DFT results

Within optB88-vdW//rev-vdW-DF2, the reaction chd* → cyclo[CH2CHCHCHCHCH]* + H* on Ru(0001) precovered with 9.8 O per nm² (1.02 nm² cell, chd: 1,3-cyclohexadiene) (remark: the same calculation in rev-vdW-DF2 missed its lab check on clean surfaces' barriers) is found to have an energy of the transition state less that on the clean surface, both relative to the gas of 1.22 eV.